Simulation summary

Task: estimate the LDA result for the neutral point defect Al_Fe (site 2 of 2) in monoclinic UFe8Al4 (C2/m) (26-atom supercell, referenced to the pure elements) (remark: doubtful: it includes the strain energy of another functional's geometry).
Answer: defect formation energy -0.98 eV

Task: estimate the AM05 result for a neutral Ca-on-In antisite in Ca2InBi5 (I4/mmm) (32-atom cell, from the pure elements) (remark: doubtful: it includes the strain energy of another functional's geometry).
Answer: defect formation energy -1.09 eV

Q: What does SCAN give for the neutral point defect Vac_Sn in monoclinic K2SnHfSe4 (P2/m) (32-atom supercell, referenced to the pure elements) (remark: doubtful: it includes the strain energy of another functional's geometry)?
A: The defect formation energy is 1.15 eV.

Q: What does LDA give for a neutral Hf-on-Al antisite in Hf2IrAl3 (R-3m) (24-atom cell, from the pure elements)?
A: The defect formation energy is 1.23 eV.